slab model of the orthorhombic Pca21 HfO2 (101) surface (free-standing, 8 cation layers), P ∥ c, 3 × (O → NH) per face, 36 Å² cell
functional: r2SCAN+rVV10
remark: not checked against measurements; it may have no barrier to the lower form; only metastable
(d_1,2 − d_bulk)/d_bulk for cation planes numbered from the +P face: -16.7 %
(d_2,3 − d_bulk)/d_bulk for cation planes numbered from the +P face: 4.5 %
(d_3,4 − d_bulk)/d_bulk for cation planes numbered from the +P face: 5.1 %
(d_4,5 − d_bulk)/d_bulk for cation planes numbered from the +P face: 1.6 %
(d_5,6 − d_bulk)/d_bulk for cation planes numbered from the +P face: 2.1 %
(d_6,7 − d_bulk)/d_bulk for cation planes numbered from the +P face: 6.6 %

GaMe3 adsorbed on TiN(111), with a full layer of O in the places of the next N, molecular adsorption, coverage 1.08 nm⁻²
functional: r2SCAN+rVV10
remark: an idealized termination; at best metastable, as a reacted form is lower in r2SCAN+rVV10
surface preparation energy (distortion to the adsorption geometry): 0.02 eV
adsorbate preparation energy: 0.06 eV
interaction energy between the distorted adsorbate and distorted surface: -0.66 eV
change in nonlocal dispersion energy on adsorption: -0.40 eV

gaseous GeMe3(SiH3), name: trimethyl(silyl)germane
functional: ωB97M-V//ωB97X-D3(BJ)
energy change of the cation on relaxation from the neutral geometry: -0.87 eV

Mo-doped Σ3 (112)[1-10] symmetric tilt grain boundary of fcc Rh, Γ = 1/0.71 atoms/nm²
functional: DFT (PBEsol)
remark: the same calculation in r2SCAN missed its lab check
solute binding energy at the most stable site relative to a substitutional site in bulk Rh, negative if bound: 0.05 eV

isolated neutral Rb–In atom pair, lowest-lying state found, central collision (b = 0), energy in the centre-of-mass frame
functional: scalar-relativistic r2SCAN
remark: not checked against measurements
minimum interatomic separation R_min in a collision at 1 eV: 2.453 Å
minimum interatomic separation R_min in a collision at 3 eV: 2.189 Å
minimum interatomic separation R_min in a collision at 10 eV: 1.842 Å
minimum interatomic separation R_min in a collision at 30 eV: 1.522 Å
minimum interatomic separation R_min in a collision at 100 eV: 1.191 Å
minimum interatomic separation R_min in a collision at 300 eV: 0.929 Å

(0001) surface of α-quartz (SiO2) with 9.7 geminal silanol groups per nm², surface O atom (bonded to H and Si, and to Al of the adsorbate; donating an H bond to O; 0.1 Å above the adsorbate-free surface's top heavy atom) beside intact adsorbed AlCl3, θ = 0.70 nm⁻²
functional: PBEsol ΔSCF on r2SCAN+rVV10 geometries
remark: its lab check passed, but had no case like this
O 1s XPS binding energy referred to the vacuum level of the surface before adsorption and calibrated to a single measured peak: 539.40 eV
O 1s CLS relative to the substrate component: 1.42 eV

non-crystalline InGaZnO4 formed by cooling at 270 kelvin per picosecond, Ga atom (bonded to 4 O at 1.81 to 1.91 Å) (the higher in coupling of 2 such), pristine structure from quench run 6
functional: r2SCAN with semicore states
remark: such values missed their lab check; a learned potential made the glass
C_Q(⁷¹Ga): 20.0 MHz

am-Ga2O3, Ga atom (bonded to 4 O; 3.69 Å from the defect) at interstitial H (charge -1; as H on metal; nearest metals Ga at 1.6 Å, Ga at 2.1 Å, Ga at 2.8 Å, Ga at 2.8 Å and Ga at 3.5 Å)
functional: r2SCAN meta-GGA
remark: not checked against measurements; a learned potential made the glass; usually not the lowest form at this charge; without the cell's charged background, about 0.2 eV higher per unit of positive charge; with the core hole its sign may differ
Ga 1s binding energy shift in the initial-state approximation, relative to the Ga mean in the pristine film: -0.10 eV
ΔE_B(Ga 1s, initial state) with respect to the same site in the defect-free cell: 0.21 eV

sphalerite-structure GaN:(Ca,Hf) with 12.5 at.% Ca and 12.5 at.% Hf relative to all cations, zero stress, one Ga36Ca6Hf6N48 special quasirandom structure (SQS)
functional: DFT (PBEsol)
remark: not checked against measurements
a lattice parameter: 4.640 Å

Ru⁺ + N2 + 2e⁻ product channel in the electron ionization of gas-phase Ru(N2)
functional: B2GP-PLYP-D3(BJ)//ωB97X-D3(BJ)
remark: not checked against measurements; an atom's spin-orbit lowering may be too small
thermodynamic threshold (T = 0 K): 7.88 eV

atomic H adlayer on Si-terminated NiSi2(111), lateral cell area: 1.15 nm²
functional: r2SCAN+rVV10//rev-vdW-DF2
remark: not checked against measurements
average formation energy per adsorbed species at 0.9 per square nanometre, relative to H2 in the gas phase: -0.42 eV
average formation energy per adsorbed species at 2.6 per square nanometre, relative to H2 in the gas phase: -0.40 eV
average formation energy per adsorbed species at 5.2 per square nanometre, relative to H2 in the gas phase: -0.38 eV
average formation energy per adsorbed species at 7.8 per square nanometre, relative to H2 in the gas phase: -0.38 eV
average formation energy per adsorbed species at 10.4 per square nanometre, relative to H2 in the gas phase: -0.27 eV
average formation energy per adsorbed species at 13.0 per square nanometre, relative to H2 in the gas phase: -0.18 eV

conversion of adsorbed TiI4 and adsorbed AlH3 into adsorbed AlH3I and adsorbed TiI3 on Al-terminated Al3Ti(110)
functional: harmonic transition-state theory on r2SCAN+rVV10//rev-vdW-DF2
remark: the same calculation in rev-vdW-DF2 missed its lab check on barriers; may include the slab's own magnetism; no saddle was found on the path
log10 of the forward rate constant in s⁻¹ at 200 °C, per site at unit coverages: 7.9
log10 of the forward rate constant in s⁻¹ at 300 °C, per site at unit coverages: 9.0
log10 of the forward rate constant in s⁻¹ at 400 °C, per site at unit coverages: 9.8
log10 of the site-normalized backward rate constant in s⁻¹ at unit coverages, 300 °C: 7.7

Si(100)-2×1 with the dangling bond of every dimer atom saturated by one Cl, etch step (*O)(*Si)(*SiCl)SiCl + HCl(g) → (*O)(*SiCl)SiCl2 + *SiH (HCl breaking the Si-Si back bond; O inserted in one of its back bonds), 1.18 nm² slab model
functional: transition-state theory on r2SCAN+rVV10
remark: this method missed its lab check on barriers; a lower path may exist
log₁₀ of the barrier-crossing rate (s⁻¹ per free site) from the gas phase at 25 °C and 1 Torr: -25.9
log₁₀ of the barrier-crossing rate (s⁻¹ per free site) from the gas phase at 250 °C and 1 Torr: -13.4
log₁₀ of the barrier-crossing rate (s⁻¹ per free site) from the gas phase at 600 °C and 1 Torr: -6.6
decadic logarithm of the barrier-crossing rate constant in s⁻¹ from the adsorbed state at 25 °C: -20.0
decadic logarithm of the barrier-crossing rate constant in s⁻¹ from the adsorbed state at 250 °C: -6.7

N* on Co/Si-terminated CoSi(100)
functional: optB88-vdW//rev-vdW-DF2
remark: the same calculation in rev-vdW-DF2 missed its lab check
formation energy relative to NH3(g) and H2(g): 0.69 eV

a-In-Ga-O (cation ratio In:Ga = 1:1), In atom (with a share of the trapped electrons; neighbours O at 2.12, 2.16, 2.20 and 2.24 Å; nearest metal In at 2.87 Å; 2.98 Å from the defect) at interstitial H (charge -1; as a hydroxyl; nearest metals In at 2.7 Å, In at 2.7 Å, Ga at 2.9 Å, In at 3.0 Å and In at 3.0 Å)
functional: r2SCAN meta-GGA
remark: a learned potential made the glass; metals trap two of the electrons, and in HSE06 such forms are almost never as stable as charge +1
defect-induced increase in the s-electron population of the atom's sphere: 0.10

MoCp(CO)2(NO) adsorbed on Mo(110) precovered with 9.1 NH per nm², 1.75 nm² cell
functional: r2SCAN+rVV10//rev-vdW-DF2
remark: the same calculation in rev-vdW-DF2 missed its lab check on clean surfaces
surface binding energy of the adsorbate, E_b (negative if bound): -5.93 eV

PdAsS in P213, r2SCAN structure
functional: r2SCAN meta-GGA
ballistic-limit conductance per cross-sectional area, current crossing the (001) plane: 0.331 ×10¹⁵ S/m²
ballistic-limit conductance per cross-sectional area, current crossing the (110) plane: 0.346 ×10¹⁵ S/m²
ballistic-limit conductance per cross-sectional area, current crossing the (111) plane: 0.363 ×10¹⁵ S/m²

triclinic ordered Hf0.5Zr0.5O2 in P-1, Fe interstitial (Fe_{i}), ordered alloy
functional: G0W0@r2SCAN + r2SCAN relaxation energies
remark: a lower state may be missing; less sure for a partly filled d or f shell; a charge may not be stable; the carriers may be the host's own; the host's gap may be too narrow; not converged with the cell's size; not checked against measurements
double acceptor level (-1/-2) above E_v: 5.17 eV

isolated neutral Sr–Pb atom pair, CM-frame energies, classical scattering off the repulsive wall of the lowest electronic state found
functional: scalar-relativistic ωB97M-V
remark: not checked against measurements
diffusion cross section at 100 eV: 5.80 Å²
diffusion cross section at 300 eV: 3.62 Å²
diffusion cross section at 1000 eV: 2.05 Å²
diffusion cross section at 3000 eV: 1.12 Å²

amorphous SiO2 with an orthorhombic Hf0.5Zr0.5O2(100) overlayer, model's 2 Hf atoms bonded to six O in the orthorhombic Hf0.5Zr0.5O2 in a stack
functional: PBEsol on HSE06 geometries
remark: atoms' shifts narrowly missed their lab check; one small model of the interface; the alloy is an ordered stand-in; the frozen core made Hf's shifts 21% too large in test molecules
mean initial-state Hf 4f binding-energy shift (relative to the mean line inside the orthorhombic Hf0.5Zr0.5O2): 0.22 eV
lowest initial-state Hf 4f binding-energy shift (relative to the mean line inside the orthorhombic Hf0.5Zr0.5O2): 0.08 eV
highest initial-state Hf 4f binding-energy shift (relative to the mean line inside the orthorhombic Hf0.5Zr0.5O2): 0.37 eV

bare W(110), Mo(CO)6 adsorbed on a full inhibitor layer of methanesulfonic acid (bound by MeSO3H → CH3SO3* + ½ H2; 6.1 per nm²), less one molecule per cell,, 1.48 nm² cell
functional: r2SCAN+rVV10
remark: the reference layer relaxed to a lower form
closest O···H contact, O of the molecule to H of an inhibitor: 2.36 Å
height of the precursor Mo atom above the topmost heavy atom of the undisturbed layer: 3.3 Å
net Bader charge on the adsorbed molecule: -0.16 e

Cu-doped Σ3 (111)[1-10] symmetric tilt grain boundary of fcc Ir, Γ = 1/0.77 atoms/nm²
functional: DFT (PBEsol)
remark: the same calculation in r2SCAN missed its lab check
solute binding energy at the most stable site relative to a substitutional site in bulk Ir, negative if bound: -0.22 eV

CH3CNCH2(ads) on CoSi2(110) with Co/Si termination
functional: optB88-vdW//rev-vdW-DF2
remark: the same calculation in rev-vdW-DF2 missed its lab check
formation energy referenced to gas-phase CH4, NH3 and H2: 2.52 eV

gas-phase reaction SH2 → SH + H
functional: ωB97M(2)//PBE0-D3(BJ)
remark: not checked against measurements
reaction enthalpy for bond cleavage at 298 K: 380.5 kJ/mol